Computed values

crystal  case  functional  net spin on the atom (in its Voronoi cell) [electrons]
diamond cubic silicon  Ga_Si–C_i center, charge 0, spin 1/2, about C2v symmetry, nucleus: Ga with 1 C at 1.92 Å and 2 Si at 2.32 Å, part of the defect, 1.92 Å from the atom with the most spin  DD-PBE0 on HSE06 geometries  0.001